Calculations on an m-Hf0.5Zr0.5O2 (001) slab in vacuum (P21/c, 6 cation layers) (alternating Hf and Zr planes, 4 H2O adsorbed per 27 Å² cell on each surface) with r²SCAN+rVV10 (remark: not checked against measurements) yield a surface stress along the 5.11 Å cell edge (tensile positive) of -0.98 N/m, an in-plane surface stress normal to the 5.11 Å lattice vector (positive = tensile) of -2.00 N/m and a shear surface stress abs(f12) (axis 1 along the 5.11 Å lattice vector) of 0.42 N/m.